PBEsol gives SrTiO3 (perovskite, 8 f.u. cell, 6 Zr in place of Ti) (a single unstressed quasi-random cell) (remark: not checked against measurements) a ΔE vs. 0.25 SrTiO3 (perovskite) + 0.75 SrZrO3 (perovskite) of 56.2 meV per formula unit.